crystal  space group  case  theory  ΔE_sub [eV]
Ag3CuIn4Te8  P-4, #81  point defect Sb_Te (next to 1 Ag, 1 Cu and 2 In), site fraction 1/16  PET-OMat-S (machine-learned potential)  0.9
F6Na3Sc  P21/c, #14  point defect Se_F (site 1 of 3), site fraction 1/24  DFT-HSE06  6.3
Nb3Mo13  Amm2  Mn substituting for Mo (site 6 of 7), 1 in 26  DFT-PBEsol  0.6
Cu2HgSnTe4  I-42m  In substituting for Cu, 1 in 8  PET-OMat-S+D3(BJ) (machine-learned potential)  0.2